Simulation summary

Formula & Symmetry & System & Functional & Mean lattice thermal conductivity in grains of 20 nm at 300 K by the Boltzmann equation in r2SCAN, with one element's mass changed [W/(m K)] \\
\hline
LiBSe2 & No. 122 & temperature: 300, grain: 20, mass of: Li, mass: 2.0 & Boltzmann equation in r²SCAN+rVV10, with Li's mass set to 2 & 3.72 \\